First-principles data

BaTeS2 (P-421m), (100) surface, 7.2 Å film by GGA-PBEsol => ionization energy 5.45 eV
GeSi₃ (P3m1), (112̄0) surface plane, 5.8 Å film with H-terminated surfaces by PBE0@PBE => ionization energy 5.89 eV
Ga₄AlAs₅ (Cm), (112̄0) surface plane, 4.0 Å thin film by MS2 => ionization energy 5.50 eV
InGaSe₂ (P6₃mc), sheet, layer count 1 by optB86b-vdW (remark: doubtful) => ionization energy 6.01 eV
LuTaO₄ (P2/c), (001) surface plane, 10.5 Å thin film by GGA-PBEsol => ionization energy 6.60 eV
Sn₂Pt₂Se₇S, sheet by GGA-PBEsol (remark: doubtful) => ionization energy 5.50 eV
monoclinic LaTaO₄, (001) surface plane, 3.8 Å thin film by LDA => ionization energy 6.21 eV
monoclinic InGaO3 (C2/m), (001) surface, 5.9 Å film by GGA-PBE => ionization energy 6.69 eV
SrS, (001) film, about 12 Å thick, with Pb for the outermost Sr by revPBE => ionization energy 4.58 eV
Janus PtSSe (P3m1), sheet, 2L by optB88-vdW (remark: doubtful) => ionization energy 6.19 eV
MgCdCl₄ (C2/m), sheet, layer count 1 by HSE06@PBE => ionization energy 8.86 eV
Bi₃SbTe₆ (Cm), sheet, 2L by PBEsol+D3 => ionization energy 4.75 eV